Formula  System  Method  Remark  F 1s binding energy (referenced to the vacuum level of the adsorbate-free surface, calibrated to one measured line) [eV]
hydroxylated monoclinic HfO2(-111), with 2.3 terminal OH and 2.3 bridging OH per nm²  F atom (bonded to Xe) of intact adsorbed XeF2, coverage 0.76 per nm²  PBEsol ΔSCF on r2SCAN+rVV10 geometries  its lab check passed, but had no case like this; at best metastable, as a reacted form is lower; less sure, as electrons probably drifted into a level that the hole pulls down  690.16
a-Al2O3 with F coverage of 7.2 nm⁻²  F atom (bonded to Al of the surface) of reacted SiF4 (split into F3Si (on Al, F and O) and F (on Al)), adsorption density 0.90 nm⁻²  r2SCAN ΔSCF on r2SCAN+rVV10 geometries  its lab check passed, but had no case like this; one small patch, and a learned potential made the glass; the surface is metastable, as it has a lower form; other products may be lower  691.12